First-principles data

We ran BEEF-vdW on rescaled rev-vdW-DF2 geometries on boron ingress at the Al/Co-terminated (110) face of CoAl (from the most stable adsorbed state of B to its most stable absorbed state at depth ≤ 2.15 Å, at 1.5 atoms/nm²) (remark: not checked against measurements) and found that its overall activation energy (no ZPE) is 1.55 eV.